crystal, space group, case, theory, remark, result
chlorinated monoclinic HfO2(-111) surface at a Cl coverage of 9.2 nm⁻², -, "reaction Hf* + NMe3(g) → Hf(NMe3)* at a top Hf atom (originally bonded to 4 O and 3 Cl), cell area 1.31 nm²", rev-vdW-DF2//r²SCAN+rVV10, not checked against measurements; includes the strain of a crowded layer; may include a rearrangement of the surface, reaction energy of the ligand's uptake -1.64 eV
bare Ir(111), -, "surface Ir atom (bonded to 9 Ir, and to Si of the adsorbate; 0.1 Å above the adsorbate-free surface's top heavy atom) beside reacted SiCl4 (split into Cl3Si (on Ir) and Cl (on Ir)), coverage 0.98 per nm²", r²SCAN ΔSCF on r²SCAN+rVV10 geometries, "its lab check passed, but had no case like this; other products may be lower", binding energy E_b of the iridium 4f7/2 level with respect to the Fermi energy after calibration to one experimental line 60.58 eV; Ir 4f7/2 CLS relative to the substrate component -0.23 eV; initial-state contribution to the Ir 4f7/2 core-level shift relative to the substrate peak -0.48 eV; screening component of the substrate-referenced iridium 4f7/2 binding-energy shift 0.25 eV
Si(110) covered by a monolayer of hydrogen (one atom bound to each uppermost Si), -, "SiH3Cl adsorbed, at a gas pressure of 10 Pa, in a 1.25 nm² simulation cell", transition-state theory on HSE06-D3(BJ)//r²SCAN+rVV10, not checked against measurements, "log10 of the equilibrium site occupancy (fraction of sites) by the intact molecule at 250 °C, neglecting reactions -8.5"
Al2O3 glass, -, "one H2 molecule, saddle-point configuration at one amorphous cell's Al5O5 ring bottleneck, nearest atom 1.83 Å from the center in the gas-free matrix, minimum penetrant–matrix distance H–O 1.95 Å", r²SCAN+rVV10, a learned potential made the glass, net molecular charge (Bader) -0.03 e; molecular bond length 0.732 Å; maximum displacement d_max of any glass atom 0.34 Å; glass-network distortion energy ΔE_dist 0.45 eV
HCOOH* + O* -> HCOO* + OH* on Mo (110), -, -, r²SCAN+rVV10//rev-vdW-DF2, the same calculation in rev-vdW-DF2 missed its lab check, reaction barrier referenced to the separately adsorbed reactants 0.23 eV
rutile titania, No. 136, P_{Ti} defect, r²SCAN with HSE06 band edges + a polaron self-interaction correction, such peaks were too low in GaN; this method missed its lab check on levels, luminescence band maximum for radiative capture of a hole by the defect with charge 0 2.40 eV
reaction HI* → H* + I* on Al/Ni-terminated NiAl(110) precovered with 10.7 O per nm², -, A = 0.94 nm², RPBE//rev-vdW-DF2, not checked against measurements; the surface itself rearranges; an adsorbed state may be short-lived, reaction energy at infinite separation of the adsorbed species -1.10 eV
amorphous oxide with a metal composition of In:Ga:Zn = 5:1:3, -, "In atom (neighbours O at 2.01, 2.06, 2.23 and 2.25 Å; nearest metal Zn at 3.15 Å; 2.1 Å from the defect) at an O vacancy (charge +1; the missing O was bonded to 3 In and 1 Zn; nearest metals In at 1.9 Å, In at 2.1 Å, In at 2.7 Å, Zn at 2.7 Å and In at 3.6 Å)", HSE06 on r²SCAN geometries, a learned potential made the glass; it may ionize in a larger cell; this form is never the stable one in HSE06, atomic s spin population ρ_s in the PAW sphere 0.019 electrons; atomic p spin population (PAW sphere) 0.026 electrons; local d spin magnetization in the PAW sphere 0.012 electrons
"AlN(0001), with NH2 on three in four of the top Al atoms and NH3 on the rest", -, "etch step *Al + *NH2 + HI(g) → *Al-I + NH3(g) (HI turning NH2 into NH3), 1.00 nm² cell", r²SCAN+rVV10, the polar slab has an unscreened field; the saddle covers only a later part of the step; the saddle may be that of another motion; so low a frequency is only rough, lower limit on the imaginary-mode frequency ν_i at the saddle point 96 cm⁻¹
single gas-phase pair of neutral Rb and Sr atoms, -, "energies in the center-of-mass system, collision at zero impact parameter, lowest state found", scalar-relativistic LDA, not checked against measurements, minimum interatomic separation R_min in a collision at 1000 eV 0.632 Å; minimum interatomic separation R_min in a collision at 3000 eV 0.4505 Å
"Cu2O(100) surface bearing 5.6 bridging OH groups per nm², representing the native oxide of copper", -, "reaction MoO2Br2 → MoO2Br* + Br* (with one of the surface's OH pulled off it and onto the Mo), at a gas pressure of 10 Pa, in a 1.43 nm² simulation cell", transition-state theory on r²SCAN+rVV10, this method missed its lab check on sticking probabilities, log10 of the reverse rate constant in s⁻¹ at 250 °C 4.6
H-terminated Si(110) except at the reaction site, -, "reaction Ge2H6(g) → GeH3* + GeH3* (dissociative adsorption; GeH3 goes to the Si atom and GeH3 to the Ge atom) at two bonded surface atoms (bare Si and bare Ge), surface supercell of 1.25 nm²", r²SCAN+rVV10, other bonds change too; the product isn't quite the equation's, change in zero-point energy from the separated reactants to the product 0.00 eV
clean (100)-oriented TiN surface, -, "reaction MoOCl4 → MoOCl3* + Cl* at a full inhibitor layer of butylphosphonic acid (bound by BuPO3H2 → PC4H10O3* + ½ H2; 5.6 per nm²), less one molecule per cell,, supercell area of 1.78 nm²", r²SCAN+rVV10, "not checked against measurements; from a constrained structure, not a true saddle; its electronic state is in doubt", "apparent activation energy relative to the separated reactants -1.39 eV; change in transition-state energy on inhibition, inhibited minus uninhibited, most favourable site on each surface 4.07 eV"
magnesium adatom on graphene, -, -, PBEsol, the same calculation in r2SCAN+rVV10 missed its lab check on barriers, hopping barrier along the easiest diffusion direction 0.005 eV
Bi adatom on substrate-free graphene with a V_2 (divacancy) defect, -, -, rev-vdW-DF2 on r²SCAN+rVV10 geometries, the same calculation in r2SCAN+rVV10 missed its lab check, depth of the deepest binding site below the free-atom energy (positive if bound) 2.95 eV; transition-state energy for penetration relative to the free atom -0.40 eV; ΔE_min (ref. adatom on pristine sheet) -2.77 eV; ΔE_TS for passing through the sheet (ref. adatom on pristine sheet) -0.21 eV
Ru (ruthenium metal), No. 194, "interstitial C paired with Ti substituting for Ru, supercell with 96 lattice sites", RPBE on rescaled r²SCAN geometries, not checked against measurements, "binding energy (most stable structure identified, positive for attraction and negative for repulsion) 0.437 eV"